Simulation summary

Formula & Space group & Case & Functional & Remark & Result \\
\hline
CdIn$_2$O$_4$ (cadmium indate) & I4$_1$/amd & Co incorporated on the Cd sublattice, 1 in 4 & DFT (r2SCAN) & - & net spin moment of the cell 3.001 μB; largest spin moment on one atom 2.599 μB \\
Cd$_8$Se$_3$Te$_5$ & Cm & Zn incorporated on the Cd sublattice (site 5 of 5), 1 in 16 & DFT (r2SCAN) & - & substitution energy 0.0 eV \\
scheelite-type LuVO4 & I41/a & Sr substituting for Lu, 1 in 4 & DFT (r2SCAN) & - & substitution energy 4.3 eV \\
Cd$_4$MgS$_2$Te$_3$ & R3m & - & PET-OMAD-S+D3(BJ) (machine-learned potential) & - & shear modulus (Hill average) 13.04 GPa; Young's modulus (Hill average) 35.95 GPa; elastic constant C11 70.46 GPa; elastic constant C12 39.14 GPa; elastic constant C13 36.12 GPa; elastic constant C33 80.20 GPa \\
F$_4$NiSr & - & (010)-oriented slab, about 7 Å thick (on the ordered crystal's own axes), with H for the outermost F & HSE12s & - & computed band gap 5.1 eV \\
Cu$_7$GaSi$_2$ & I4/mmm & (100) slab, 7.9 Å film & DFT (r2SCAN) & doubtful: the cells may differ in a second way, such as a distortion that only some of them made, so their differences needn't come from the stated change & surface energy 1.2 J/m² \\
CP$_2$Sc$_4$ & Pbam & (010) slab, 15.5 Å film & DFT (PBEsol) & - & work function 2.9 eV \\
HfN$_4$Zr$_3$ & P$\bar{6}$m2 & neutral vacancy on the Zr sublattice (site 1 of 2), 32-atom cell & DFT (r2SCAN) & - & mean outward shift of the defect site's first shell of neighbours 0.102 Å; largest shift of a host atom 0.105 Å \\
Ca$_2$GePd$_2$ & C2/c & - & hybrid DFT (HSE06) & - & density of states within about 0.2 eV of the Fermi level 0.420 states/eV per atom \\
AuC$_2$Hf$_4$S & P$\bar{6}$m2 & neutral vacancy on the C sublattice, 32-atom cell, from the pure elements & DFT (PBEsol) & - & formation energy 2.9 eV \\
Al$_3$Co$_2$Ir & P4/mmm & - & hybrid DFT (HSE06) & - & density of states within about 0.4 eV of the Fermi level 0.227 states/eV per atom; spin polarisation near the Fermi level 17.32 %; largest spin moment on one atom 0.832 μB \\
In$_2$Rh & Fm$\bar{3}$m & (311) slab, 11.4 Å film & r²SCAN+SOC & - & work function 4.1 eV \\
AsCoNb & Pnma & (010) slab, 3.7 Å film & DFT (PBEsol) & - & work function 4.4 eV \\
BNi$_2$Pd & Cmcm & (001) slab, 10.0 Å film & PET-OMat-S (machine-learned potential) & - & surface energy 1.9 J/m² \\
Ag$_8$Cr & I4/mmm & (001) slab, 4.1 Å film & DFT (PBEsol) & - & surface energy 1.2 J/m² \\
AuCsPRb & Ama2 & (110) slab, 12.2 Å film & HLE16 & - & work function 2.0 eV \\
Ag$_2$B$_2$SSe$_3$ & P1 & - & DFT-LDA & doubtful: it includes the strain energy of another functional's geometry & formation energy -0.1 eV per atom \\
C$_4$MoW$_3$ & - & (100)-oriented slab, about 7 Å thick ({11-20} on the underlying hexagonal axes) & hybrid DFT (HSE06) & - & work function 4.5 eV \\
Ca3Mg2Ag & P4/mmm & neutral Mg-on-Ag antisite, 24-atom cell, from the pure elements & optB88-vdW & - & formation energy 0.7 eV \\
Ba$_2$Cd & I4/mmm & In incorporated on the Cd sublattice, 1 in 9 & PET-OMat-S (machine-learned potential) & - & substitution energy -0.3 eV \\
InPt$_2$Y$_2$ & P4/mbm & (100) slab, 15.4 Å film & r²SCAN+SOC & doubtful & density of states within about 0.2 eV of the Fermi level 0.569 states/eV per atom \\
Mo$_3$P$_7$Ta$_2$W$_2$ & P3m1 & Hf incorporated on the W sublattice (site 1 of 2), 1 in 8 & HISS & - & density of states within about 0.4 eV of the Fermi level 0.251 states/eV per atom \\
Sr2Cu & I4/mcm & - & DFT (PBEsol) & - & bulk modulus 23 GPa \\
C$_2$NNbTi$_2$ & I4mm & (100) slab, 9.2 Å film & r²SCAN+rVV10 & - & surface energy 3.6 J/m² \\
La2Nb2O5S2 & I4/mmm & neutral Nb vacancy, 33-atom cell & r²SCAN+SOC & - & density of states within about 0.4 eV of the Fermi level 0.077 states/eV per atom \\
Ni3Ga2Al & P4/mmm & (110) surface, 6.1 Å film & hybrid DFT (HSE06) & - & density of states within about 0.2 eV of the Fermi level 0.425 states/eV per atom \\
P$_2$Rh$_5$Y$_2$ & P4/mmm & neutral vacancy on the Rh sublattice (14-fold site), 36-atom cell, from the pure elements & hybrid DFT (HSE06) & doubtful: it includes the strain energy of another functional's geometry & formation energy 1.6 eV \\
orthorhombic tungsten diphosphide & - & Zr incorporated on the W sublattice, 1 in 12 & SevenNet-l3i5 (machine-learned potential) & - & substitution energy -1.1 eV \\
Au$_2$Se$_4$SnSr & I222 & (010) slab, 19.7 Å film & hybrid DFT (HSE06) & - & computed smallest direct gap 1.776 eV \\
HgMgSe$_2$ & I$\bar{4}$2d & (110) slab, 6.4 Å film & DFT (r2SCAN) & - & electron affinity 4.0 eV \\
AlTaO$_4$ (aluminium tantalate) & P2$_1$ & - & DFT (r2SCAN) & - & computed band gap 3.4 eV \\
Mg4Au3Bi & R-3m & neutral B interstitial, 32-atom cell & HSEsol & - & density of states within about 0.4 eV of the Fermi level 0.241 states/eV per atom \\